Simulation summary

| formula | space group | method | remark | result |
|---|---|---|---|---|
| LuOHF2 | Pnma, No. 62 | HSE06 | - | calculated minimum direct band gap 7.55 eV |
| Li2MnWO6 | R3 | r2SCAN+U | - | calculated minimum direct band gap 1.88 eV |
| MgK2Te2 | Ibam, No. 72 | PBE | - | calculated minimum direct band gap 2.45 eV |
| VSrO3Cl | Pnma, No. 62 | r2SCAN | - | calculated minimum direct band gap 2.32 eV |
| MgCa2P2 | Cmc2_1, No. 36 | HSE06 | - | calculated minimum direct band gap 2.39 eV |
| PtCoS2Br2 | R-3m, No. 166 | r2SCAN+rVV10 | - | calculated minimum direct band gap 1.45 eV |
| BeNa2H4 | P-3m1, No. 164 | HSE06 | - | calculated minimum direct band gap 5.96 eV |
| V2AgLiCl6 | R3, No. 146 | r2SCAN+U | - | calculated minimum direct band gap 3.16 eV |
| MnBa2F6 | I4/mmm, No. 139 | HSE06 | - | calculated minimum direct band gap 5.15 eV; density 5.09 g/cm^3 |
| Tb2O2Te | I4/mmm, No. 139 | HSE06 | 4f levels left out | calculated minimum direct band gap 3.03 eV |
| NaTlGa2S4 | P4/mcc | HSE06 | - | calculated minimum direct band gap 2.86 eV |
| NaAg2TaTe4 | P-42m | HSE06 | - | calculated minimum direct band gap 1.86 eV |